Calculated properties

| crystal | symmetry | system | functional | remark | computed smallest direct gap [eV] | experimental value |
|---|---|---|---|---|---|---|
| Mg₄SSeTe₂ | P4̄2m, tetragonal | - | DFT-PBEsol | - | 1.769 | - |
| AlBN₂ | P3̄m1, trigonal | - | HSE06@PBE | - | 3.421 | - |
| Mg₄CuGaO₆ | P2/m, monoclinic | at 4 GPa | DFT-PBE | - | 0.703 | - |
| Mo₂S₃Se | P2₁/m, monoclinic | -1.2% biaxial strain in the (001) plane | GFN1-xTB (tight binding) | doubtful: it relaxed to a cell whose proportions differ from the given one's by over 8% | 1.409 | - |
| β-Ga2O3 | C2/m | +4.5% biaxial strain in the (001) plane, other dimensions held | DFT-PBEsol | - | 1.448 | unstrained Ga2O3 (β, C2/m): smallest direct gap = 4.9 eV (ARPES) |
| Mg3P2 | Pn-3m | - | HSE06@PBE | - | 1.917 | Mg3P2 (Ia-3): band gap = 1.6 eV (approximate value) |
| GeSi₂N₄ | P2₁/m, monoclinic | - | SCAN | - | 4.338 | - |
| GeSi9 | Cm | -1% uniaxial strain along [010] | HSE06@PBE | - | 1.484 | - |